With HSE06, we obtain for the (11-20) face of VSnO2 [R-3m, #166] (9.1 Å film) (remark: doubtful: it includes the strain energy of another functional's geometry) a surface energy of 1.02 J/m2.

Calculations on the (11-20) surface of RaCa2As2 [P-3m1] (9.7 Å film) with PET-MAD-S 1.6+D3(BJ) (machine-learned potential) yield a surface energy of 0.86 J/m2.